Relaxed structures from a DFT study of interstitial Li near the interface of HfO2/SiO2 on Si(001) (model 2)

They can include metastable forms and reference structures, such as a clean host or a free molecule. Learned potentials proposed many of the starting structures, and made any amorphous part.

A periodic cell (H4Hf33LiO130Si122, charge +1), relaxed in r2SCAN:
290
Lattice="10.8885 0 0 0 10.8885 0 -0.2638 -0.329 39.0348" pbc="T T T"
O 7.938 7.978 0.151
O 2.739 8.062 0.21
O 2.656 2.563 0.321
Si 9.005 9.17 0.516
Si 7.339 1.645 0.602
Si 1.647 6.891 0.568
Si 1.564 1.418 0.733
Si 8.97 3.443 0.696
Si 6.836 6.87 0.658
Si 3.836 9.184 0.713
Si 3.732 3.704 0.772
Si 10.768 8.023 1.699
Si 5.452 2.525 1.834
Si 10.762 2.532 1.942
Si 8.024 5.236 1.893
Si 2.612 5.311 2.039
Si 2.666 10.718 2.021
Si 8.079 10.761 1.992
Si 5.359 8.026 2.052
Si 9.459 6.64 3.177
Si 1.208 9.332 3.239
Si 4.085 1.2 3.293
Si 1.201 3.942 3.322
Si 6.688 3.915 3.304
Si 9.502 1.143 3.361
Si 4.015 6.625 3.38
Si 6.692 9.433 3.365
Si 8.087 2.547 4.643
Si 2.655 2.572 4.615
Si 2.594 8.003 4.641
Si 8.106 8.004 4.604
Si 5.356 5.249 4.71
Si 10.757 5.314 4.66
Si 5.344 10.749 4.741
Si 10.828 10.672 4.702
Si 1.315 1.188 5.998
Si 6.734 1.218 6.049
Si 9.421 3.923 6.018
Si 1.258 6.645 6.021
Si 6.741 6.643 5.999
Si 9.439 9.335 6.04
Si 3.954 9.357 6.03
Si 3.98 3.908 6.053
Si 10.819 2.551 7.345
Si 5.372 2.567 7.408
Si 2.618 5.289 7.39
Si 8.071 5.285 7.385
Si 5.346 7.987 7.359
Si 10.803 7.987 7.402
Si 2.627 10.724 7.403
Si 8.077 10.719 7.389
Si 4.011 1.188 8.739
Si 9.452 1.204 8.729
Si 1.266 3.914 8.737
Si 6.708 9.339 8.731
Si 6.725 3.942 8.776
Si 3.988 6.645 8.759
Si 9.434 6.628 8.751
Si 1.263 9.357 8.766
Si 2.656 2.564 10.074
Si 8.132 2.591 10.114
Si 5.348 5.292 10.133
Si 10.778 5.258 10.103
Si 2.635 8.013 10.142
Si 8.072 7.986 10.105
Si 5.357 10.702 10.086
Si 10.755 10.695 10.103
Si 1.262 1.191 11.367
Si 6.758 1.177 11.385
Si 4.008 3.901 11.479
Si 1.225 6.626 11.454
Si 6.727 6.643 11.498
Si 9.394 9.339 11.506
Si 4.016 9.381 11.506
Si 9.468 3.946 11.558
Si 0.017 2.526 12.812
Si 5.437 2.5 12.761
Si 2.598 5.275 12.789
Si 8.031 10.745 12.839
Si 2.584 10.777 12.767
Si 8.045 5.297 12.929
Si 10.737 7.947 12.862
Si 5.42 8.042 12.872
Si 9.488 1.186 14.119
Si 3.965 1.258 14.101
Si 4.002 6.629 14.094
Si 1.256 9.363 14.101
Si 6.72 3.815 14.245
Si 1.365 3.86 14.24
Si 6.663 9.489 14.33
Si 9.341 6.694 14.368
Si 4.954 4.903 15.326
Si 3.383 3.124 15.438
Si 10.531 4.933 15.396
Si 2.808 8.172 15.37
Si 10.648 10.543 15.446
Si 8.371 2.658 15.546
Si 4.871 10.548 15.554
Si 8.278 8.469 15.707
O 9.417 3.857 15.919
O 3.868 9.299 15.917
O 9.526 9.479 16.035
H 0.412 0.295 16.622
H 5.256 5.255 16.744
O 2.098 7.458 16.652
O 0.422 5.345 16.75
O 5.046 0.401 17.012
O 8.044 1.886 16.951
O 3.786 2.717 17.013
O 7.564 8.324 17.201
Si 1.182 6.488 17.537
Si 4.642 1.69 17.923
O 0.026 7.39 18.219
Si 7.599 1.46 18.451
O 7.562 10.71 18.538
O 6.078 2.07 18.622
O 2.112 5.653 18.579
Si 7.577 9.098 18.63
O 3.876 7.46 19.139
O 3.588 1.5 19.177
O 6.339 8.517 19.543
O 8.89 8.605 19.462
O 4.201 9.98 19.466
O 8.641 2.037 19.565
Si 10.351 7.913 19.621
Si 3.057 6.201 19.748
Si 4.77 8.551 19.929
Si 3.642 0.35 20.278
O 4.161 5.173 20.29
O 0.577 8.784 20.34
O 10.477 3.803 20.606
O 9.975 6.6 20.575
Si 9.647 2.395 20.815
O 6.772 5.811 20.789
O 2.23 -0.116 20.986
O 10.726 1.146 21.006
O 2.016 6.578 20.969
Si 5.411 5.122 21.311
O 4.566 0.72 21.542
O 4.276 8.377 21.49
O 5.574 3.572 21.702
Hf 8.259 6.728 21.691
O 6.979 10.493 21.749
Hf 0.249 5.26 21.833
Hf 1.956 8.528 21.763
Si 1.01 0.554 21.939
O 8.788 2.449 22.206
O 9.117 8.662 22.256
Si 5.695 0.251 22.553
O 6.835 7.979 22.674
Si 7.714 9.382 22.689
O 0.673 10.035 22.73
O 9.179 5.46 22.815
O 5.082 5.766 22.831
O 1.648 1.61 22.939
O 0.568 7.38 23.028
O 0.001 3.766 23.118
O 2.06 5.038 23.176
O 6.099 1.518 23.499
Hf 5.404 3.548 23.637
Hf 4.929 7.73 23.646
O 2.927 8.212 23.578
O 5.41 10.015 23.728
Hf 9.116 3.349 23.929
Hf 1.634 3.205 24.144
Hf 10.36 8.885 24.055
O 8.163 10.085 24.081
O 3.698 2.779 24.342
O 7.197 4.004 24.306
Hf 1.963 6.576 24.506
O 8.948 7.749 25.031
Hf 6.698 0.378 25.246
O -0.113 2.431 25.235
O 3.826 6.541 25.21
O 8.273 1.873 25.29
O 6.157 7.501 25.325
O 0.651 5.255 25.407
O 0.086 10.276 25.439
O 0.661 7.855 25.682
O 5.223 4.332 25.902
O 9.104 4.492 25.95
O 5.851 1.911 26.222
O 2.068 3.362 26.167
Hf 9.961 6.353 26.153
Hf 9.817 0.845 26.29
Hf 3.92 2.669 26.445
Hf 7.183 3.58 26.411
Hf 7.482 8.552 26.507
O 5.73 9.997 26.472
O 8.224 10.482 26.566
Hf 5.173 6.251 26.768
Hf 0.245 3.726 27.04
O 3.298 0.873 27.2
Hf 1.206 9.435 27.151
O 3.084 8.729 27.326
O 8.963 7.561 27.534
O 6.867 5.213 27.563
O 9.745 2.335 27.698
O 0.063 0.05 27.901
O -0.168 5.572 27.912
O 6.241 7.732 27.901
O 3.811 6.099 28.249
Hf 4.523 10.063 28.151
O 7.288 2.789 28.337
O 3.853 3.363 28.364
O 1.134 2.699 28.538
O 0.77 8.078 28.561
O 6.475 10.041 29.12
Hf 2.826 1.681 29.168
O 2.402 10.29 29.239
O 4.674 0.844 29.337
Hf 9.937 7.12 29.314
Hf 2.735 7.592 29.256
Hf 10.489 1.384 29.435
Hf 6.637 1.237 29.533
Hf 7.173 4.483 29.534
O 8.632 0.679 29.622
O 4.416 8.562 29.685
O 8.871 5.443 29.801
Hf 4.092 4.632 29.999
O 5.869 5.942 30.005
Hf 6.355 8.059 29.954
O 8.501 8.349 30.149
O 5.688 3.139 30.288
O 1.383 1.253 30.529
O 2.678 5.927 30.512
O 10.523 10.352 30.801
O 2.931 3.119 30.877
O 10.44 2.869 31.047
O -0.135 6.47 31.03
O 1.962 8.231 31.113
Hf 1.658 10.199 31.195
Hf 8.544 10.234 31.207
O 7.034 1.119 31.472
O 7.841 3.836 31.457
Hf 9.717 4.751 31.606
O 6.722 9.245 31.7
O 3.447 -0.218 31.987
Hf 1.334 2.702 32.031
O 4.936 4.615 32.179
Hf 6.231 2.85 32.291
Hf 1.583 6.541 32.266
O 0.817 4.591 32.493
O 5.527 7.29 32.467
O 1.095 0.7 32.923
Si 4.796 5.947 33.115
Si 6.187 8.647 33.112
O 8.848 10.35 33.197
Si 4.234 0.064 33.349
O 9.02 5.433 33.31
O 3.254 6.284 33.332
O 5.133 1.402 33.35
O 0.602 7.63 33.599
O 5.122 9.655 33.793
O 7.414 8.422 34.155
O 6.661 3.274 34.259
Si 1.646 0.899 34.429
O 1.59 2.601 34.372
O 5.682 5.75 34.445
O 3.133 0.312 34.559
Si 8.554 9.546 34.564
Si 9.28 5.185 34.873
Li 6.197 1.541 34.978
O 10.205 3.835 34.998
Si 0.061 7.681 35.107
Si 6.458 4.568 35.214
O 9.906 8.932 35.228
Si 0.819 3.575 35.521
O 10.071 6.397 35.549
O 0.743 0.389 35.646
O 1.652 4.916 35.723
O 7.917 5.018 35.721
O 7.862 10.488 35.745
O 1.366 7.57 36.101
O 5.503 4.235 36.471
Si 1.953 6.178 36.729
O 0.745 2.667 36.853
O 3.574 6.17 36.895
Si 0.227 1.133 37.005
O 9.51 1.093 37.062
Si 8.336 -0.007 37.268
Si 4.689 5.165 37.534
O 7.091 0.72 38.04
O 1.162 5.871 38.122
O 8.938 9.632 38.108
O 0.829 0.447 38.323
H 9.081 3.503 38.344
O 3.925 4.077 38.42
O 5.773 6.024 38.361
H 4.204 9.455 38.541

A periodic cell (H4Hf33LiO130Si122, net moment 1 μB), relaxed in r2SCAN:
290
Lattice="10.8885 0 0 0 10.8885 0 -0.2638 -0.329 39.0348" pbc="T T T"
O 7.936 7.956 0.142
O 2.729 8.047 0.206
O 2.658 2.539 0.316
Si 9.001 9.147 0.542
Si 7.339 1.617 0.635
Si 1.639 6.88 0.591
Si 1.566 1.398 0.748
Si 8.963 3.415 0.723
Si 6.843 6.844 0.664
Si 3.829 9.164 0.726
Si 3.739 3.671 0.785
Si 10.762 8.004 1.721
Si 5.455 2.499 1.856
Si 8.021 5.216 1.908
Si 10.763 2.507 1.954
Si 2.617 5.291 2.038
Si 5.357 8 2.05
Si 2.663 10.698 2.034
Si 8.078 10.735 2.017
Si 9.456 6.618 3.194
Si 4.085 1.177 3.309
Si 1.206 3.92 3.328
Si 6.684 3.895 3.32
Si 1.205 9.313 3.255
Si 9.504 1.122 3.378
Si 4.014 6.606 3.387
Si 6.689 9.403 3.377
Si 8.087 2.528 4.643
Si 2.657 2.554 4.617
Si 2.593 7.984 4.641
Si 8.107 7.981 4.61
Si 5.353 5.234 4.715
Si 10.761 5.291 4.664
Si 5.344 10.724 4.747
Si 10.83 10.654 4.713
Si 1.318 1.173 6.004
Si 6.736 1.2 6.05
Si 9.42 3.902 6.021
Si 1.26 6.627 6.023
Si 6.741 6.625 6.005
Si 3.951 9.335 6.036
Si 9.438 9.314 6.045
Si 3.978 3.889 6.056
Si 10.821 2.535 7.341
Si 5.373 2.549 7.4
Si 2.619 5.272 7.384
Si 8.073 5.266 7.38
Si 5.346 7.968 7.356
Si 10.804 7.968 7.396
Si 2.628 10.707 7.4
Si 8.078 10.701 7.384
Si 4.012 1.173 8.734
Si 9.453 1.188 8.723
Si 1.267 3.898 8.733
Si 9.435 6.612 8.745
Si 6.709 9.321 8.725
Si 6.727 3.924 8.77
Si 3.987 6.628 8.755
Si 1.264 9.339 8.76
Si 2.659 2.55 10.062
Si 8.136 2.576 10.102
Si 10.778 5.243 10.092
Si 5.348 5.274 10.121
Si 2.637 7.999 10.129
Si 8.073 7.971 10.092
Si 5.359 10.686 10.074
Si 10.755 10.679 10.091
Si 1.264 1.178 11.353
Si 6.76 1.162 11.371
Si 1.224 6.614 11.442
Si 4.008 3.885 11.47
Si 9.469 3.932 11.547
Si 6.728 6.63 11.484
Si 9.393 9.325 11.495
Si 4.017 9.367 11.493
Si 5.44 2.484 12.743
Si 2.585 10.764 12.749
Si 0.019 2.514 12.795
Si 2.598 5.262 12.769
Si 10.737 7.935 12.844
Si 8.033 10.732 12.821
Si 8.046 5.284 12.911
Si 5.42 8.029 12.852
Si 3.966 1.245 14.084
Si 9.49 1.173 14.101
Si 4.002 6.617 14.075
Si 1.256 9.35 14.084
Si 1.369 3.848 14.223
Si 6.723 3.8 14.226
Si 6.663 9.476 14.312
Si 9.341 6.681 14.351
Si 4.956 4.891 15.302
Si 2.812 8.163 15.348
Si 3.386 3.114 15.412
Si 10.533 4.921 15.377
Si 10.647 10.53 15.427
Si 8.376 2.649 15.525
Si 4.872 10.535 15.535
Si 8.28 8.459 15.685
O 9.424 3.844 15.913
O 3.869 9.288 15.911
O 9.526 9.47 16.029
H 0.411 0.281 16.606
O 2.107 7.45 16.642
H 5.26 5.243 16.722
O 0.415 5.343 16.74
O 8.05 1.882 16.941
O 5.051 0.386 17.001
O 3.788 2.707 16.994
O 7.565 8.318 17.189
Si 1.182 6.485 17.515
Si 4.645 1.682 17.898
O 0.033 7.395 18.206
Si 7.602 1.458 18.434
O 7.574 10.708 18.536
O 6.079 2.061 18.61
O 2.103 5.655 18.577
Si 7.578 9.095 18.611
O 3.87 7.466 19.137
O 3.593 1.502 19.162
O 6.337 8.521 19.532
O 8.882 8.591 19.459
O 4.197 9.983 19.468
O 8.637 2.041 19.559
Si 10.354 7.917 19.603
Si 3.048 6.207 19.741
Si 4.77 8.554 19.923
Si 3.643 0.36 20.267
O 4.151 5.182 20.294
O 0.571 8.794 20.331
O 10.475 3.81 20.604
O 9.982 6.605 20.563
Si 9.641 2.403 20.805
O 6.762 5.827 20.784
O 2.229 -0.1 20.979
O 10.722 1.156 21.004
O 2.01 6.588 20.965
Si 5.404 5.136 21.308
O 4.562 0.731 21.536
O 4.282 8.38 21.487
O 5.572 3.586 21.701
Hf 8.258 6.75 21.666
O 6.979 10.508 21.738
Hf 0.244 5.274 21.822
Hf 1.95 8.54 21.754
Si 1.01 0.569 21.934
O 8.786 2.464 22.201
O 9.119 8.676 22.242
Si 5.696 0.266 22.542
O 6.84 7.997 22.669
Si 7.719 9.4 22.678
O 0.677 10.05 22.724
O 9.17 5.481 22.796
O 5.079 5.779 22.831
O 1.643 1.63 22.933
O 0.564 7.397 23.022
O -0.005 3.789 23.119
O 2.058 5.054 23.174
O 6.099 1.534 23.488
Hf 5.403 3.56 23.635
Hf 4.929 7.745 23.637
O 2.927 8.228 23.57
O 5.417 10.032 23.722
Hf 9.109 3.366 23.922
Hf 10.349 8.906 24.048
Hf 1.629 3.224 24.142
O 8.184 10.116 24.06
O 3.693 2.799 24.341
O 7.194 4.025 24.305
Hf 1.958 6.595 24.5
O 8.938 7.773 25.029
Hf 6.698 0.39 25.235
O -0.116 2.45 25.234
O 3.819 6.559 25.21
O 8.27 1.892 25.284
O 6.149 7.519 25.323
O 0.647 5.275 25.405
O 0.083 10.296 25.436
O 0.656 7.874 25.68
O 5.221 4.354 25.903
O 9.102 4.51 25.948
Hf 9.955 6.375 26.149
O 5.845 1.933 26.201
O 2.064 3.382 26.166
Hf 9.812 0.864 26.285
Hf 3.919 2.697 26.445
Hf 7.181 3.594 26.411
Hf 7.476 8.575 26.507
O 5.721 10.022 26.469
O 8.221 10.502 26.559
Hf 5.173 6.273 26.764
Hf 0.237 3.746 27.035
Hf 1.192 9.449 27.142
O 3.303 0.904 27.207
O 3.075 8.763 27.323
O 8.96 7.581 27.533
O 6.868 5.232 27.558
O 9.736 2.351 27.698
O 0.049 0.064 27.901
O -0.17 5.59 27.907
O 6.24 7.753 27.9
Hf 4.515 10.1 28.146
O 3.811 6.131 28.249
O 7.268 2.804 28.339
O 3.85 3.396 28.364
O 1.126 2.717 28.535
O 0.766 8.096 28.559
O 6.471 10.077 29.108
Hf 2.825 1.717 29.174
O 2.399 10.321 29.243
O 4.666 0.873 29.35
Hf 9.934 7.14 29.312
Hf 2.734 7.624 29.253
Hf 10.49 1.401 29.438
Hf 7.17 4.508 29.529
Hf 6.627 1.261 29.559
O 8.625 0.728 29.672
O 4.415 8.595 29.678
O 8.873 5.46 29.796
Hf 6.355 8.094 29.948
Hf 4.094 4.669 30
O 5.875 5.977 30.004
O 8.507 8.378 30.149
O 5.677 3.178 30.296
O 1.386 1.282 30.536
O 2.675 5.959 30.508
O 10.532 10.374 30.792
O 2.926 3.157 30.879
O -0.143 6.491 31.032
O 10.445 2.89 31.052
O 1.959 8.256 31.109
Hf 1.663 10.223 31.195
Hf 8.559 10.254 31.232
O 7.844 3.852 31.443
O 6.986 1.14 31.509
Hf 9.714 4.768 31.605
O 6.733 9.28 31.686
O 3.445 -0.196 31.997
Hf 1.336 2.725 32.041
O 4.943 4.684 32.183
Hf 6.222 2.89 32.297
Hf 1.578 6.562 32.262
O 0.815 4.612 32.498
O 5.487 7.371 32.458
O 1.094 0.715 32.927
Si 4.787 6.018 33.114
Si 6.189 8.709 33.106
O 8.867 10.35 33.21
O 4.985 1.556 33.35
O 9.015 5.436 33.314
O 3.24 6.319 33.338
Si 4.218 0.132 33.355
O 0.617 7.648 33.601
O 5.168 9.766 33.78
O 7.415 8.434 34.133
O 6.602 3.391 34.233
Si 1.623 0.909 34.441
O 1.573 2.611 34.386
O 5.671 5.871 34.458
O 3.121 0.335 34.583
Si 8.56 9.545 34.585
Si 9.281 5.201 34.879
O 10.185 3.84 35.015
Li 5.455 2.145 35.137
Si 0.082 7.686 35.112
Si 6.45 4.677 35.2
O 9.923 8.925 35.222
Si 0.797 3.576 35.546
O 10.096 6.397 35.544
O 0.72 0.393 35.651
O 1.646 4.909 35.742
O 7.908 5.084 35.727
O 7.881 10.419 35.791
O 1.385 7.564 36.104
O 5.46 4.23 36.406
Si 1.945 6.17 36.757
O 0.727 2.66 36.867
O 3.566 6.145 36.929
Si 0.207 1.123 37.027
O 9.495 1.083 37.082
Si 8.327 -0.029 37.298
Si 4.684 5.135 37.549
O 7.08 0.688 38.072
O 1.14 5.867 38.135
O 8.956 9.624 38.144
O 0.832 0.433 38.327
O 5.801 5.967 38.35
H 9.072 3.48 38.369
O 3.954 4.007 38.407
H 4.192 9.438 38.552

A periodic cell (H4Hf33LiO130Si122, charge +1), relaxed in r2SCAN:
290
Lattice="10.8885 0 0 0 10.8885 0 -0.2638 -0.329 39.0348" pbc="T T T"
O 7.941 7.961 0.15
O 2.729 8.055 0.214
O 2.661 2.545 0.324
Si 9.006 9.155 0.53
Si 7.341 1.621 0.618
Si 1.64 6.883 0.576
Si 1.565 1.402 0.734
Si 8.968 3.424 0.704
Si 6.843 6.848 0.653
Si 3.833 9.172 0.714
Si 3.741 3.682 0.772
Si 10.765 8.009 1.713
Si 5.455 2.507 1.846
Si 10.764 2.516 1.944
Si 8.027 5.22 1.9
Si 2.618 5.297 2.032
Si 5.36 8.007 2.042
Si 2.666 10.704 2.026
Si 8.081 10.741 2.01
Si 9.459 6.623 3.187
Si 1.209 9.319 3.247
Si 4.085 1.184 3.3
Si 1.207 3.928 3.32
Si 6.689 3.901 3.312
Si 9.506 1.129 3.368
Si 4.018 6.61 3.378
Si 6.689 9.411 3.369
Si 8.09 2.534 4.647
Si 2.657 2.559 4.619
Si 2.598 7.988 4.643
Si 8.106 7.988 4.611
Si 5.356 5.237 4.714
Si 10.762 5.297 4.662
Si 5.344 10.731 4.745
Si 10.831 10.66 4.71
Si 1.317 1.177 6.004
Si 9.424 3.91 6.022
Si 1.261 6.631 6.024
Si 6.741 6.63 6.005
Si 3.954 9.342 6.036
Si 9.439 9.322 6.044
Si 6.736 1.203 6.051
Si 3.981 3.896 6.056
Si 10.822 2.539 7.351
Si 5.373 2.555 7.409
Si 2.62 5.278 7.393
Si 8.074 5.272 7.388
Si 5.348 7.974 7.364
Si 10.805 7.974 7.404
Si 2.629 10.712 7.407
Si 8.078 10.707 7.393
Si 4.013 1.177 8.742
Si 9.453 1.192 8.732
Si 1.268 3.904 8.741
Si 6.709 9.328 8.735
Si 6.727 3.93 8.778
Si 3.989 6.634 8.763
Si 9.436 6.617 8.754
Si 1.264 9.346 8.768
Si 2.658 2.554 10.077
Si 8.134 2.581 10.117
Si 10.78 5.248 10.107
Si 5.351 5.282 10.135
Si 2.636 8.003 10.145
Si 8.074 7.975 10.108
Si 5.359 10.692 10.089
Si 10.756 10.685 10.106
Si 1.264 1.182 11.369
Si 6.759 1.167 11.388
Si 4.01 3.892 11.481
Si 1.226 6.617 11.457
Si 6.729 6.634 11.5
Si 9.396 9.33 11.509
Si 4.018 9.372 11.508
Si 9.47 3.937 11.56
Si 0.018 2.518 12.814
Si 5.439 2.491 12.764
Si 2.6 5.268 12.79
Si 8.034 10.737 12.841
Si 2.586 10.769 12.768
Si 8.047 5.29 12.931
Si 10.739 7.939 12.865
Si 5.421 8.034 12.873
Si 9.49 1.179 14.121
Si 3.966 1.251 14.102
Si 4.003 6.623 14.096
Si 1.258 9.356 14.102
Si 6.721 3.808 14.246
Si 1.366 3.853 14.241
Si 6.664 9.482 14.331
Si 9.341 6.688 14.37
Si 4.955 4.896 15.326
Si 3.384 3.119 15.436
Si 10.533 4.928 15.398
Si 2.809 8.166 15.372
Si 10.65 10.537 15.448
Si 8.373 2.653 15.548
Si 4.872 10.542 15.556
Si 8.279 8.464 15.709
O 9.42 3.851 15.92
O 3.87 9.293 15.92
O 9.528 9.473 16.036
H 0.414 0.289 16.624
H 5.256 5.247 16.745
O 2.098 7.454 16.654
O 0.424 5.34 16.751
O 5.048 0.397 17.013
O 8.045 1.883 16.953
O 3.788 2.713 17.01
O 7.564 8.322 17.202
Si 1.181 6.484 17.538
Si 4.643 1.688 17.922
O 0.024 7.386 18.219
Si 7.6 1.459 18.453
O 7.565 10.71 18.54
O 6.079 2.068 18.622
O 2.112 5.652 18.582
Si 7.577 9.098 18.63
O 3.87 7.467 19.136
O 3.587 1.504 19.174
O 6.335 8.52 19.541
O 8.887 8.602 19.465
O 4.199 9.986 19.465
O 8.641 2.04 19.566
Si 10.351 7.915 19.62
Si 3.057 6.205 19.748
Si 4.767 8.556 19.926
Si 3.642 0.356 20.277
O 4.165 5.183 20.29
O 0.576 8.789 20.336
O 10.475 3.81 20.605
O 9.977 6.605 20.578
Si 9.646 2.402 20.816
O 6.776 5.818 20.791
O 2.23 -0.109 20.986
O 10.728 1.155 21.01
O 2.016 6.583 20.969
Si 5.414 5.131 21.311
O 4.567 0.729 21.538
O 4.274 8.381 21.487
O 5.576 3.581 21.703
Hf 8.261 6.736 21.693
Hf 0.25 5.265 21.833
Hf 1.956 8.535 21.76
O 6.981 10.503 21.75
Si 1.012 0.562 21.942
O 8.787 2.458 22.206
O 9.117 8.673 22.259
Si 5.694 0.26 22.55
O 6.834 7.987 22.67
Si 7.712 9.39 22.691
O 0.674 10.042 22.729
O 9.181 5.467 22.817
O 5.083 5.775 22.832
O 1.652 1.616 22.942
O 0.568 7.388 23.026
O 0.003 3.77 23.115
O 2.06 5.046 23.176
O 6.097 1.527 23.497
Hf 5.406 3.559 23.637
Hf 4.928 7.742 23.644
O 2.925 8.221 23.576
O 5.405 10.023 23.723
Hf 9.116 3.36 23.929
Hf 1.635 3.214 24.146
Hf 10.363 8.893 24.054
O 8.152 10.088 24.089
O 3.698 2.797 24.344
O 7.199 4.017 24.308
Hf 1.964 6.586 24.505
O 8.95 7.756 25.025
Hf 6.695 0.393 25.245
O -0.113 2.442 25.237
O 3.827 6.555 25.211
O 8.273 1.885 25.288
O 6.158 7.515 25.32
O 0.649 5.266 25.403
O 0.081 10.287 25.438
O 0.662 7.865 25.679
O 5.226 4.351 25.905
O 9.107 4.501 25.952
O 5.849 1.93 26.215
O 2.066 3.376 26.169
Hf 9.962 6.364 26.152
Hf 9.814 0.858 26.291
Hf 3.922 2.696 26.448
Hf 7.186 3.591 26.414
Hf 7.488 8.569 26.497
O 5.726 10.013 26.465
O 8.221 10.499 26.569
Hf 5.181 6.271 26.767
Hf 0.241 3.738 27.039
Hf 1.2 9.447 27.149
O 3.307 0.9 27.207
O 3.082 8.756 27.321
O 8.971 7.582 27.529
O 6.874 5.231 27.559
O 9.74 2.346 27.701
O 0.055 0.06 27.903
O -0.165 5.585 27.909
O 6.255 7.752 27.894
Hf 4.52 10.096 28.145
O 7.276 2.803 28.342
O 3.82 6.126 28.251
O 3.853 3.392 28.367
O 1.13 2.713 28.537
O 0.774 8.091 28.559
O 6.475 10.074 29.107
Hf 2.83 1.713 29.173
O 2.4 10.309 29.238
Hf 9.94 7.137 29.312
Hf 2.741 7.619 29.253
O 4.669 0.868 29.351
Hf 10.494 1.397 29.44
Hf 7.176 4.506 29.531
Hf 6.631 1.257 29.556
O 8.629 0.723 29.669
O 4.422 8.591 29.674
O 8.878 5.459 29.795
Hf 6.362 8.091 29.943
Hf 4.099 4.665 30.001
O 5.882 5.975 30.003
O 8.511 8.375 30.144
O 5.682 3.175 30.294
O 1.391 1.275 30.535
O 2.68 5.954 30.51
O 10.534 10.369 30.792
O 2.931 3.153 30.878
O 10.45 2.888 31.049
O -0.138 6.488 31.032
O 1.965 8.25 31.109
Hf 1.664 10.216 31.192
Hf 8.561 10.249 31.226
O 7.849 3.849 31.445
O 6.99 1.135 31.505
Hf 9.719 4.764 31.604
O 6.737 9.271 31.685
O 3.446 -0.206 31.994
Hf 1.341 2.721 32.037
O 4.947 4.68 32.182
Hf 6.226 2.885 32.291
Hf 1.583 6.557 32.261
O 0.818 4.608 32.501
O 5.484 7.366 32.462
O 1.096 0.712 32.924
Si 4.787 6.011 33.115
Si 6.19 8.703 33.105
O 8.871 10.347 33.207
Si 4.221 0.124 33.349
O 4.987 1.548 33.341
O 9.019 5.432 33.316
O 3.24 6.308 33.347
O 0.616 7.646 33.598
O 5.172 9.762 33.78
O 7.415 8.431 34.135
O 6.606 3.379 34.235
Si 1.63 0.904 34.435
O 1.581 2.606 34.387
O 5.676 5.863 34.458
O 3.125 0.329 34.581
Si 8.562 9.541 34.576
Si 9.286 5.197 34.878
O 10.192 3.837 35.02
Li 5.473 2.115 35.11
Si 0.08 7.685 35.106
Si 6.457 4.668 35.194
O 9.921 8.923 35.226
Si 0.806 3.573 35.539
O 10.1 6.393 35.547
O 0.723 0.39 35.647
O 1.656 4.905 35.74
O 7.913 5.074 35.728
O 7.884 10.423 35.784
O 1.384 7.567 36.102
O 5.468 4.233 36.411
Si 1.948 6.173 36.741
O 0.737 2.66 36.867
O 3.568 6.157 36.928
Si 0.213 1.125 37.015
O 9.5 1.089 37.087
Si 8.333 -0.024 37.283
Si 4.687 5.142 37.534
O 7.086 0.691 38.067
O 1.147 5.869 38.128
O 8.958 9.631 38.14
O 0.835 0.434 38.321
O 5.798 5.976 38.348
H 9.072 3.488 38.351
O 3.954 4.021 38.404
H 4.196 9.444 38.54
